Au1 Cu1 Pd2 Sc2 (Amm2, orthorhombic) | DFT (PBEsol) (remark: without LO-TO splitting) | highest zone-center phonon frequency 252 cm-1
Cu1 Ga3 Sr1 (I4mm, tetragonal) | MACE-MPA-0 (machine-learned potential) | elastic constant C44 36.86 GPa | Poisson's ratio (Hill average) 0.252 | longitudinal speed of sound in a polycrystal 3.933 km/s | transverse speed of sound in a polycrystal 2.265 km/s | elastic Debye temperature 274.1 K
Zr2TaCN (C2) | MACE-MPA-0 (machine-learned potential) | volume 14 Å³/atom
As4 Ba3 P2 Sr3 (P-62m, hexagonal) | DFT (PBEsol) (remark: without LO-TO splitting) | highest zone-center phonon frequency 366 cm-1